scalar-relativistic Hartree-Fock predicts that the calcium–xenon neutral-atom pair in isolation (energies in the center-of-mass system, classical scattering by the repulsive branch of the lowest state identified) (remark: not checked against measurements) has a transport cross section at 100 eV of 5.50 Å², a transport cross section at 300 eV of 3.11 Å², a transport cross section at 1000 eV of 1.50 Å² and a transport cross section at 3000 eV of 0.737 Å².
scalar-relativistic ωB97M-V predicts that the sulfur–rhenium neutral-atom pair in isolation (energies in the center-of-mass system, classical scattering by the repulsive branch of the lowest state identified) (remark: not checked against measurements) has a transport cross section at 100 eV of 4.02 Å², a transport cross section at 300 eV of 2.52 Å², a transport cross section at 1000 eV of 1.35 Å² and a transport cross section at 3000 eV of 0.690 Å².
scalar-relativistic r2SCAN gives the vanadium–lanthanum neutral-atom pair in isolation (energies in the center-of-mass system, classical scattering by the repulsive branch of the lowest state identified) (remark: not checked against measurements) a transport cross section at 100 eV of 4.31 Å², a transport cross section at 300 eV of 2.73 Å², a transport cross section at 1000 eV of 1.47 Å² and a transport cross section at 3000 eV of 0.772 Å².
scalar-relativistic ωB97M-V predicts that the lutetium–osmium neutral-atom pair in isolation (energies in the center-of-mass system, classical scattering by the repulsive branch of the lowest state identified) (remark: not checked against measurements) has a transport cross section at 100 eV of 4.95 Å², a transport cross section at 300 eV of 3.41 Å², a transport cross section at 1000 eV of 2.10 Å² and a transport cross section at 3000 eV of 1.25 Å².
scalar-relativistic Hartree-Fock predicts that the germanium–platinum neutral-atom pair in isolation (energies in the center-of-mass system, classical scattering by the repulsive branch of the lowest state identified) (remark: not checked against measurements) has a transport cross section at 100 eV of 4.71 Å², a transport cross section at 300 eV of 3.08 Å², a transport cross section at 1000 eV of 1.73 Å² and a transport cross section at 3000 eV of 0.969 Å².
scalar-relativistic ωB97M-V gives the neon–cesium neutral-atom pair in isolation (energies in the center-of-mass system, classical scattering by the repulsive branch of the lowest state identified) (remark: not checked against measurements) a transport cross section at 100 eV of 3.62 Å², a transport cross section at 300 eV of 2.16 Å² and a transport cross section at 1000 eV of 1.07 Å².
scalar-relativistic PBE0 predicts that the rubidium–niobium neutral-atom pair in isolation (energies in the center-of-mass system, classical scattering by the repulsive branch of the lowest state identified) (remark: not checked against measurements) has a transport cross section at 100 eV of 4.98 Å², a transport cross section at 300 eV of 3.09 Å², a transport cross section at 1000 eV of 1.63 Å² and a transport cross section at 3000 eV of 0.846 Å².
scalar-relativistic CCSD(T) predicts that the krypton–zirconium neutral-atom pair in isolation (energies in the center-of-mass system, classical scattering by the repulsive branch of the lowest state identified) (remark: not checked against measurements) has a transport cross section at 100 eV of 5.09 Å², a transport cross section at 300 eV of 3.06 Å², a transport cross section at 1000 eV of 1.58 Å² and a transport cross section at 3000 eV of 0.828 Å².
scalar-relativistic LDA predicts that an isolated pair of neutral Ne and Cd atoms (lowest electronic state found, classical scattering by the repulsive part of the potential, by centre-of-mass energy) (remark: not checked against measurements) has a transport cross section at 100 eV of 3.40 Å², a transport cross section at 300 eV of 1.97 Å², a transport cross section at 1000 eV of 0.974 Å² and a transport cross section at 3000 eV of 0.457 Å².
scalar-relativistic CCSD(T) predicts that the beryllium–xenon neutral-atom pair in isolation (energies in the center-of-mass system, classical scattering by the repulsive branch of the lowest state identified) (remark: not checked against measurements) has a transport cross section at 100 eV of 2.92 Å² and a transport cross section at 300 eV of 1.49 Å².
scalar-relativistic Hartree-Fock predicts that the magnesium–tin neutral-atom pair in isolation (energies in the center-of-mass system, classical scattering by the repulsive branch of the lowest state identified) (remark: not checked against measurements) has a transport cross section at 100 eV of 3.80 Å², a transport cross section at 300 eV of 2.28 Å², a transport cross section at 1000 eV of 1.12 Å² and a transport cross section at 3000 eV of 0.531 Å².
scalar-relativistic PBE0 predicts that the fluorine–rhenium neutral-atom pair in isolation (energies in the center-of-mass system, classical scattering by the repulsive branch of the lowest state identified) (remark: not checked against measurements) has a transport cross section at 100 eV of 2.91 Å², a transport cross section at 300 eV of 1.82 Å², a transport cross section at 1000 eV of 0.980 Å² and a transport cross section at 3000 eV of 0.485 Å².